PBEsol+SOC predicts that Fe3PdB2 (Fmm2) has a magnetic moment per atom of 1.1 Bohr magnetons per atom. HSE06 predicts that calcium lutetium sulfide (Ca2LuS3) (P-3m1, no. 164) has a density of states within about 0.2 eV of the Fermi energy of 0.194 states/eV per atom. HSE06 gives V4CN (P-3m1, no. 164) a density of states within about 0.2 eV of the Fermi energy of 0.430 states/eV per atom. WC predicts that NaCl-type barium monotelluride ((001)-plane biaxial strain: -1.5%) has a strain-induced change in total energy of 5.540 meV atom⁻¹ and an average in-plane stress (σ_xx + σ_yy)/2 (tensile > 0) of -1.448 GPa.